Formula & Space group & Theory & Result \\
\hline
BaCuSn & C2/m, monoclinic & DFT (r2SCAN) & DOS(E$_{F}$) (with SOC) 0.65 per eV per atom \\
Au$_{2}$MnZn$_{5}$ & I4/mmm, tetragonal & DFT (r2SCAN) & DOS(E$_{F}$) (with SOC) 0.29 per eV per atom \\
AsGdI$_{2}$Y & P3m1, trigonal & r2SCAN+rVV10 & DOS(E$_{F}$) (with SOC) 0.26 per eV per atom \\
Sr2Ir4Ge3Sb & P-4m2 & DFT (r2SCAN) & DOS(E$_{F}$) (with SOC) 0.43 per eV per atom \\
Pt$_{9}$SbTi$_{2}$ & P4/mmm, tetragonal & DFT (r2SCAN) & DOS(E$_{F}$) (with SOC) 0.60 per eV per atom \\
Co$_{2}$HfP$_{2}$ & I4/mmm, tetragonal & DFT (r2SCAN) & DOS(E$_{F}$) (with SOC) 0.18 per eV per atom; spin-orbit-corrected cohesive energy E$_{coh}$ 5.24 eV atom⁻¹ \\
PdPt3Si2 & Pmc21 & DFT (r2SCAN) & DOS(E$_{F}$) (with SOC) 0.16 per eV per atom \\
Pt2PoSe3 & C2/m & r2SCAN+rVV10 & DOS(E$_{F}$) (with SOC) 0.22 per eV per atom \\
Au$_{4}$Ga$_{2}$Mg$_{2}$Sr$_{3}$ & P$\bar{3}$m1, trigonal & DFT (r2SCAN) & DOS(E$_{F}$) (with SOC) 0.53 per eV per atom \\
InMg$_{7}$Sn$_{2}$ & I4/mmm, tetragonal & DFT (r2SCAN) & DOS(E$_{F}$) (with SOC) 0.18 per eV per atom \\
FePt$_{9}$Ta$_{2}$ & P4/mmm, tetragonal & DFT (r2SCAN) & DOS(E$_{F}$) (with SOC) 0.19 per eV per atom; spin-orbit-corrected cohesive energy E$_{coh}$ 6.06 eV atom⁻¹ \\
Fe$_{2}$Ir$_{5}$Ni$_{2}$ & C2/m, monoclinic & DFT (r2SCAN) & DOS(E$_{F}$) (with SOC) 0.86 per eV per atom; spin-orbit-corrected cohesive energy E$_{coh}$ 5.62 eV atom⁻¹ \\
AgPt$_{5}$Si & P4/mmm, tetragonal & DFT (r2SCAN) & DOS(E$_{F}$) (with SOC) 0.66 per eV per atom \\
As$_{4}$HfSc$_{3}$ & Cmmm, orthorhombic & DFT (r2SCAN) & DOS(E$_{F}$) (with SOC) 0.22 per eV per atom \\
La$_{5}$SbSi$_{2}$ & I4/mcm, tetragonal & DFT (r2SCAN) & DOS(E$_{F}$) (with SOC) 0.67 per eV per atom \\
AlAuPt$_{2}$ & P4/mmm, tetragonal & DFT (r2SCAN) & DOS(E$_{F}$) (with SOC) 0.25 per eV per atom \\
AgPtIrO6 & P-31c & DFT (r2SCAN) & DOS(E$_{F}$) (with SOC) 0.39 per eV per atom \\
TiV$_{4}$W & F$\bar{4}$3m, cubic & DFT (r2SCAN) & DOS(E$_{F}$) (with SOC) 1.47 per eV per atom; spin-orbit-corrected cohesive energy E$_{coh}$ 5.14 eV atom⁻¹ \\
Ge$_{2}$LaPtZn & I$\bar{4}$m2, tetragonal & DFT (r2SCAN) & DOS(E$_{F}$) (with SOC) 0.24 per eV per atom \\
GeSc$_{4}$Se$_{2}$Te & P2/m, monoclinic & DFT (r2SCAN) & DOS(E$_{F}$) (with SOC) 0.40 per eV per atom \\
AlGeMg$_{4}$Pt$_{2}$ & P$\bar{6}$m2, hexagonal & DFT (r2SCAN) & DOS(E$_{F}$) (with SOC) 0.15 per eV per atom \\
Ag$_{5}$Au$_{2}$Ge & Pbam, orthorhombic & DFT (r2SCAN) & DOS(E$_{F}$) (with SOC) 0.32 per eV per atom \\
Cu2AlSnSe4 & I-42m & DFT (r2SCAN) & DOS(E$_{F}$) (with SOC) 0.33 per eV per atom \\
CuNi$_{2}$Pt$_{3}$ & P4/mmm, tetragonal & DFT (r2SCAN) & DOS(E$_{F}$) (with SOC) 0.84 per eV per atom; spin-orbit-corrected cohesive energy E$_{coh}$ 4.88 eV atom⁻¹ \\
AlPt$_{5}$Sc & P4/mmm, tetragonal & DFT (r2SCAN) & DOS(E$_{F}$) (with SOC) 0.57 per eV per atom; spin-orbit-corrected cohesive energy E$_{coh}$ 5.68 eV atom⁻¹ \\
CoNp$_{2}$RbS$_{4}$ & Cmcm, orthorhombic & DFT (r2SCAN) & DOS(E$_{F}$) (with SOC) 0.21 per eV per atom \\
B$_{2}$HoOs & Pnma, orthorhombic & DFT (r2SCAN) & DOS(E$_{F}$) (with SOC) 0.31 per eV per atom \\
CePtSn & P$\bar{6}$2m, hexagonal & DFT (r2SCAN) & DOS(E$_{F}$) (with SOC) 0.39 per eV per atom \\
CrPtRhV & I$\bar{4}$m2, tetragonal & DFT (r2SCAN) & DOS(E$_{F}$) (with SOC) 0.76 per eV per atom; spin-orbit-corrected cohesive energy E$_{coh}$ 5.05 eV atom⁻¹ \\
Fe$_{3}$O$_{16}$P$_{4}$Sb & Pm, monoclinic & r2SCAN+U & DOS(E$_{F}$) (with SOC) 0.11 per eV per atom \\
NiPtY$_{6}$ & Pmc2$_{1}$, orthorhombic & DFT (r2SCAN) & DOS(E$_{F}$) (with SOC) 0.89 per eV per atom; spin-orbit-corrected cohesive energy E$_{coh}$ 4.75 eV atom⁻¹ \\
AlCu$_{4}$La$_{2}$Sn$_{3}$ & P$\bar{4}$m2, tetragonal & DFT (r2SCAN) & DOS(E$_{F}$) (with SOC) 0.39 per eV per atom \\